First-principles data

compound; system; theory; remark; result
Li-Si co-doped wurtzite GaN with 2.08% Li and 4.17% Si on the cation sites; stress-free, one quasi-random Ga45Si2LiN48 cell, single domain; PBEsol; not checked against measurements; "stiffness coefficient C11 339 GPa; stiffness coefficient C12 125 GPa; stiffness coefficient C13 91 GPa; stiffness coefficient C33 374 GPa; stiffness coefficient C44 91 GPa"
wurtzite AlN with Lu on 16.7% of the cation sites; (0001) film at -1% biaxial strain, one quasi-random Al40Lu8N48 cell, single domain; r2SCAN; not checked against measurements; "stiffness coefficient C11 346 GPa; stiffness coefficient C12 149 GPa; stiffness coefficient C13 123 GPa; stiffness coefficient C33 313 GPa; stiffness coefficient C44 98 GPa"
polar orthorhombic (Pca21) Hf0.5Zr0.5O2 with Lu on 12.5% of the cation sites and Ta on 12.5% of the cation sites; stress-free, one quasi-random Hf12Zr12Lu4Ta4O64 cell, single domain, axis 1 the long one and 3 along the polarization as counted from fluorite; PBEsol; not checked against measurements; "stiffness coefficient C11 357 GPa; stiffness coefficient C22 375 GPa; stiffness coefficient C33 361 GPa; stiffness coefficient C23 125 GPa; stiffness coefficient C13 109 GPa; stiffness coefficient C12 141 GPa"
Ba-doped polar orthorhombic ZrO2 (Pca2₁) with Ba on 6.25% of cation sites and charge-compensating vacancies on 3.12% of O sites; (001) film at 0% biaxial strain, one quasi-random Zr30Ba2O62 cell, single domain, axis 1 the long one and 3 along the polarization as counted from fluorite; LDA; not checked against measurements; "stiffness coefficient C11 357 GPa; stiffness coefficient C22 316 GPa; stiffness coefficient C33 321 GPa; stiffness coefficient C23 105 GPa; stiffness coefficient C13 114 GPa; stiffness coefficient C12 140 GPa"
w-Al0.67Sc0.33N:In with In at 16.7% of cation sites; stress-free, one quasi-random Al24Sc16In8N48 cell, single domain; LDA; not checked against measurements; "stiffness coefficient C11 282 GPa; stiffness coefficient C12 149 GPa; stiffness coefficient C13 133 GPa; stiffness coefficient C33 195 GPa; stiffness coefficient C44 85 GPa"
w-GaN:In with In at 8.33% of cation sites; (0001) film at +1% biaxial strain, one quasi-random Ga44In4N48 cell, single domain; LDA; not checked against measurements; "stiffness coefficient C11 333 GPa; stiffness coefficient C12 121 GPa; stiffness coefficient C13 96 GPa; stiffness coefficient C33 367 GPa; stiffness coefficient C44 92 GPa"
Zn-Hf co-doped wurtzite AlN with 8.33% Zn and 8.33% Hf on the cation sites; stress-free, one quasi-random Al40Zn4Hf4N48 cell, single domain; PBEsol; not checked against measurements; "stiffness coefficient C11 338 GPa; stiffness coefficient C12 140 GPa; stiffness coefficient C13 115 GPa; stiffness coefficient C33 297 GPa; stiffness coefficient C44 98 GPa"
polar orthorhombic (Pca21) HfO2 with Sn on 6.25% of the cation sites; (111) film at +2% biaxial strain, one quasi-random Hf30Sn2O64 cell, single domain, axis 1 the long one and 3 along the polarization as counted from fluorite; LDA; not checked against measurements; "stiffness coefficient C11 317 GPa; stiffness coefficient C22 390 GPa; stiffness coefficient C33 383 GPa; stiffness coefficient C23 119 GPa; stiffness coefficient C13 83 GPa; stiffness coefficient C12 117 GPa"